{"compound": "cubic Cr-Ir-Ga compound CrIrGa2", "space_group": "Fm-3m, cubic", "method": "r2SCAN meta-GGA", "remark": "doubtful: it includes the strain energy of another functional's geometry", "enthalpy of formation [eV atom⁻¹]": -0.35}
{"compound": "tetragonal HfTi4N5 (hafnium titanium nitride)", "space_group": "I4/mmm, tetragonal", "system": "substitutional Ta impurity at the Hf site, site fraction 1/5", "method": "r2SCAN meta-GGA", "a [Å]": 3.043, "c-axis lattice parameter [Å]": 21.48, "mean dopant-site bond length (CN = 6) [Å]": 2.156, "change in cell volume per atom [%]": -0.532}